Computed values

YZrBi in I4/mmm, No. 139 / r2SCAN+rVV10 / average volume per atom 26.3 A^3/atom
Rb3PrBi2S6 in C2/m / r2SCAN+rVV10 / S 3p PDOS per atom integrated over occupied states 4.9 / normalized first moment of the occupied S 3p projected density of states about the VBM -1.53 eV
Ca2Ir4GaGe3 in P-4m2, No. 115 / r²SCAN / average volume per atom 17.9 A^3/atom
InAl11O17 in P63/mmc / r²SCAN / electron effective mass 1.60 m₀
MoCrNi2 in I4/mmm, No. 139 / r²SCAN / magnetic moment 0.00 Bohr magnetons per atom
Cr3Fe3GeAs2 in P-62m, No. 189 / r²SCAN / ⟨ε_2^inter⟩ (800–2500 nm) 21
Rb2SrCr3H12 in R-3m, No. 166 / r²SCAN / magnetic moment 0.00 Bohr magnetons per atom
Sr2AuUS5 in Cmc2_1, No. 36 / r²SCAN / average volume per atom 24.2 A^3/atom
MgAuZn3 in P2_1/m, No. 11 / r²SCAN / ΔE_f -0.21 eV per atom
Y3CoZn in P-1, No. 2 / r²SCAN (remark: metallic, and in good metals electrons carry most of the heat) / K/G 2.73 / longitudinal sound velocity v_L 3.76 km s⁻¹ / v_t 1.87 km s⁻¹ / Debye sound velocity v_D 2.09 km s⁻¹ / Debye temperature 216 K / minimum lattice contribution to the thermal conductivity 0.50 W/(m K)
Li5Ca9(BO3)7F2 in P1 / r²SCAN / electron DOS effective mass 0.60 m₀ / effective density of states in the conduction band at 300 K 1.2e+19 cm^-3 / E_CB2 − E_CB1 0.44 eV / effective mass of holes 2.9 m₀ / hole DOS mass m_dh 3.0 m₀ / N_V (300 K) 1.3e+20 cm^-3
Na3AcNp2Te6 in C2/m, No. 12 / r2SCAN+rVV10 shifted to the HSE06 gap / calculated energy difference ΔE (absorption onset minus band gap) 0.55 eV / energy at which direct absorption first reaches 10 per micrometre 2.22 eV / direct absorption coefficient at 589 nm 6.1 per μm / theoretical maximum power conversion efficiency of a 0.5 μm thick solar cell from direct absorption 15.8 %
Zn4Ta2O9 in P-3c1 / r²SCAN / mean Zn Bader volume 9.0 Å3 / mean Ta Bader volume 9.3 Å3 / mean O Bader volume 12.2 Å3
La2NiIrZn4 in Amm2, No. 38 / r²SCAN / lightness (L*) 78 / CIELAB red-green coordinate a* -2 / CIELAB b* 0.00 / colour coordinate C* (CIELAB) 2
α-ThSi2-type CaSi2 / r²SCAN / Fermi-level DOS projected onto Ca 3d orbitals (per eV per Ca atom) 0.17 / Fermi-level DOS projected onto Si 3p orbitals (per eV per Si atom) 0.20
Zr6IrIn in R-3 / r²SCAN / ρλ figure of merit along the worst transport axis 19.1 ×10⁻¹⁶ Ω m²
La6Ru2Pd in C2/m, No. 12 / r²SCAN / abs. cross section per particle volume (small sphere in water, 400–700 nm) 15 μm²/μm³ / abs. cross section per particle volume (small sphere in water, 700–1350 nm) 6.6 μm²/μm³
Sc2CoNiGa4 in Amm2, No. 38 / r²SCAN / Ga 4s PDOS per atom integrated over occupied states 1.1 / gallium 4s band centre (filled states only, Fermi level at zero) -6.79 eV / Ga 4p PDOS per atom integrated over occupied states 2.4 / gallium 4p band centre (filled states only, Fermi level at zero) -3.21 eV
C16H19IO3S in P-1, No. 2 / r2SCAN+rVV10 / convex hull distance ΔE_hull 161 meV/atom / E_coh 4.71 eV per atom / crystallographic density D_x 1.82 g/cc / spin-orbit-corrected formation energy per atom -0.189 eV per atom
Fe7(PO4)6 in P-1, No. 2 / r2SCAN+U shifted to the HSE06 gap / calculated energy difference ΔE (absorption onset minus band gap) 0.07 eV / energy at which direct absorption first reaches 10 per micrometre 3.45 eV / direct absorption coefficient at 589 nm 0.00 per μm / theoretical maximum power conversion efficiency of a 0.5 μm thick solar cell from direct absorption 18.4 %
Mn2ScSe3 in C2/m, No. 12 / r²SCAN / ρλ figure of merit along the worst transport axis 149 ×10⁻¹⁶ Ω m² / charge-current spin polarization P_j 18 %
C9H11CdCl2NO6 in P-1 / r2SCAN + SOC / valence-band spin-splitting energy 0.00 meV / linear spin-splitting coefficient for holes 0.00 eV Å / spin splitting Δ_CB 0.00 meV / CB spin-splitting coefficient α 0.00 eV Å
Pd6AlBi in P4/mmm, No. 123 / r²SCAN / first-neighbor distance r(Pd–Al) 2.72 Å / first-neighbor distance r(Pd–Pd) 2.72 Å / first-neighbor distance r(Pd–Bi) 2.83 Å
Bi3InTa4O16 in P1 / r²SCAN / calculated smallest same-k valence-to-conduction gap with SOC 3.18 eV
YGa2Ge2 in P-3m1, No. 164 / r²SCAN / reflectivity at 450 nm 54 % / reflectivity at 550 nm 55 % / reflectivity at 633 nm 55 % / reflectivity at 650 nm 55 %
Rb4CrBr6 in P4/mnc / r2SCAN+U+rVV10 / ΔE_f -1.71 eV per atom
CsCuIrS3 in P21/m / r²SCAN / average volume per atom 22.7 A^3/atom
LaAuIn5 in P4/mmm / r²SCAN / ΔE_f -0.45 eV per atom
antiperovskite Ca3BiN in Pm-3m / r²SCAN / convex hull distance ΔE_hull 0.0 meV/atom / E_coh 3.88 eV per atom / crystallographic density D_x 4.89 g/cc / spin-orbit-corrected formation energy per atom -1.199 eV per atom
HgIBr in Cmc2_1, No. 36 / r2SCAN+rVV10 / average volume per atom 35.7 A^3/atom
BaPtGa6 in P4/mmm / r²SCAN / Fermi-level density of states g(E_F) in the presence of SOC 0.28 per eV per atom
KFe2Se3 in Cmcm, No. 63 / r²SCAN / mean K Bader volume 23.5 Å3 / mean Fe Bader volume 12.8 Å3 / mean Se Bader volume 35.7 Å3